DFT results

- interstitial C in the coincidence interface between N-terminated WC-type TaN(0001) and Si-terminated CoSi2(111), one solute atom per 0.86 nm², with TaN strained -2.2% and -2.2% to fit a 7:12 surface-cell match at 10.9° rotation: r2SCAN (remark: not checked against measurements; an idealized interface, with no sites tried inside the TaN; it's nearly two separate defects in one place; a lower structure may exist; the clean interface may be only metastable) segregation energy from its most stable form, which pushes one Co off its site into an interstice, in bulk CoSi2 (negative if bound) (most stable site) -2.44 eV
- interstitial boron at the (113)[1-10] Σ11 symmetric tilt grain boundary of fluorite CoSi2, areal solute density 1/0.94 nm⁻²: r2SCAN (remark: not checked against measurements; it's nearly two separate defects in one place) segregation energy from its most stable form, which pushes one Co off its site into an interstice, in bulk CoSi2 (negative if bound) (most stable site) -0.01 eV